Computed values

[DFT-HSE06] monoclinic hafnium dioxide in P21/c, complex formed by a Zr-for-Hf substitution and a Si-for-Hf substitution, charge +1, spin 1/2, about C1 symmetry, nucleus: O with 3 Hf at 2.07 to 2.18 Å and 1 O at 2.18 Å, with the most spin: net p spin on the atom (in its PAW sphere) = 0.428 electrons
[DFT-HSE06] sapphire (aluminium oxide), complex formed by a Cl-for-O substitution and a Ca-for-Al substitution, charge +1, spin 1/2, about C1 symmetry, nucleus: O with 4 Al at 1.84 to 1.98 Å, 2.76 Å from the atom with the most spin: net p spin on the atom (in its PAW sphere) = 0.021 electrons
[DFT-HSE06] monoclinic ZrO2 in P21/c, Al on Zr's site next to Hf on Zr's site, charge 0, spin 1/2, about C1 symmetry, nucleus: O with 1 Al at 1.85 Å and 2 Zr at 2.04 to 2.16 Å, 2.68 Å from the atom with the most spin (remark: a lower, rearranged state exists): net p spin on the atom (in its PAW sphere) = 0.026 electrons